Simulation summary

DFT-r2SCAN run on hexagonal GaN (P63mc), Na interstitial at an a-type TED, Burgers vector 1/3⟨11-20⟩, line along [0001], glide plane (1-100), core structure: 8 ring, one defect per 10.4 Å of line finished: shortest interatomic distance to Na at the core in charge state +1 = 2.22 angstrom, Löwdin atomic charge of Na at the dislocation core (defect charge state +1) = 0.81 e, core-centre distance of the minimum-energy site, charge +1 = 1.4 angstrom, excess Voronoi volume of its most stable site in the clean dislocation core, for charge state +1 = 11.1 %
DFT-r2SCAN run on CdTe (F-43m), interstitial Na at the Te core of the 30° Shockley partial, Burgers vector 1/6⟨112⟩, line along ⟨110⟩, glide plane (111), lowest core structure found, one defect per 18.5 Å of line finished: d_NN(Na), bulk, q = +1 = 3.07 angstrom, Löwdin partial charge of Na in the bulk for the +1 charge state = 0.57 e